DFT results

bond scission in SiHOCH(CH3)2* giving CH3CH(CH3)O* and SiH* on C49-TiSi2(021) terminated by Si atoms (lattice constants a < c < b) by harmonic transition-state theory on optB88-vdW//rev-vdW-DF2 (remark: the same calculation in rev-vdW-DF2 missed its lab check on barriers) => log10 of the backward rate constant in s⁻¹ (300 °C, per site at unit coverages) 4.5
decomposition of chemisorbed OH into hydrogen and oxygen adatoms on Rh(111) pre-covered with 9.9 oxygen atoms per nm², 1.01 nm² cell by harmonic transition-state theory on optB88-vdW//rev-vdW-DF2 (remark: the same calculation in rev-vdW-DF2 missed its lab check on clean surfaces' barriers; the layer rearranges into a higher form than its reference, and a lower one may exist; the search may have missed a lower arrangement of the layer; the products may have a lower form, or attract) => log10 of the backward rate constant in s⁻¹ (300 °C, per site at unit coverages) 8.5
H2_ad → 2 H_ad on Mo(110) with a preadsorbed O layer of 10.7 atoms nm⁻², 1.12 nm² cell by harmonic transition-state theory on rev-vdW-DF2 (remark: this method missed its lab check on clean surfaces' barriers; the layer rearranges into a lower form than its reference; the layer has a lower arrangement that the search missed) => log10 of the backward rate constant in s⁻¹ (300 °C, per site at unit coverages) 5.9
the reaction MoO(NH3)Cl2* → MoOCl2* + NH3* on Mo/N-terminated β-Mo2N(001) by harmonic transition-state theory on optB88-vdW//rev-vdW-DF2 (remark: the same calculation in rev-vdW-DF2 missed its lab check on barriers; the program warned about an electronic state) => log10 of the backward rate constant in s⁻¹ (300 °C, per site at unit coverages) 6.8
SiBr3N(CH3)2(ads) → N(CH3)2(ads) + SiBr3(ads) on Si-terminated t-MoSi2(112) by harmonic transition-state theory on RPBE//rev-vdW-DF2 (remark: only an estimate, as no saddle converged) => log10 of the backward rate constant in s⁻¹ (300 °C, per site at unit coverages) -7.1, log10 of the reaction probability per collision from the gas (300 °C) -16.0
O3* → O2* + O* on Cp-precovered Ru(0001) (1.3 Cp/nm²), 1.59 nm² cell by harmonic transition-state theory on rev-vdW-DF2 (remark: this method missed its lab check on clean surfaces' barriers; an adsorbed state may be short-lived; it may split as it lands; no saddle, as the path falls straight to the products; may be too fast, as any rise to the separated fragments isn't counted; a reactant or product has no intact minimum; further bonds break past the saddle) => log10 of the backward rate constant in s⁻¹ (300 °C, per site at unit coverages) -14.7
reaction HF* + O* → OH* + F* on Co(0001) by harmonic transition-state theory on optB88-vdW//rev-vdW-DF2 (remark: the same calculation in rev-vdW-DF2 missed its lab check on barriers) => log10 of the backward rate constant in s⁻¹ (300 °C, per site at unit coverages) 9.7
elementary step Al(C2H5)3Cl* + Ti(CH3)Cl2* → Al(C2H5)2Cl* + Ti(C2H5)(CH3)Cl2* on the Al-terminated (110) surface of γ-TiAl by harmonic transition-state theory on RPBE//rev-vdW-DF2 => log10 of the backward rate constant in s⁻¹ (300 °C, per site at unit coverages) 3.6
loss of one H atom from adsorbed AlHF2 to the Al/Co-terminated CoAl(110) surface, leaving AlF2* and H* by harmonic transition-state theory on optB88-vdW//rev-vdW-DF2 (remark: the same calculation in rev-vdW-DF2 missed its lab check on barriers) => log10 of the backward rate constant in s⁻¹ (300 °C, per site at unit coverages) 12.2, log10 of the reaction probability per collision from the gas (300 °C) 0.0
the reaction Al(CH3)3I* + Cu* → Al(CH3)2I* + Cu(CH3)* on Al-terminated θ-CuAl2(001) by harmonic transition-state theory on rev-vdW-DF2 (remark: this method missed its lab check on barriers; only an estimate, as no saddle converged) => log10 of the backward rate constant in s⁻¹ (300 °C, per site at unit coverages) 0.5
Al(CH3)2* + WF6* → Al(CH3)2F* + WF5* on W(110) by harmonic transition-state theory on RPBE//rev-vdW-DF2 (remark: a bond is so stretched that an adsorbate may be little more than its pieces; only an estimate, as no saddle converged) => log10 of the backward rate constant in s⁻¹ (300 °C, per site at unit coverages) -7.6
surface reaction AlH3I_ads → AlH3_ads + I_ads on single-crystal Cu(111) by harmonic transition-state theory on rev-vdW-DF2 (remark: this method missed its lab check on barriers) => log10 of the backward rate constant in s⁻¹ (300 °C, per site at unit coverages) 10.6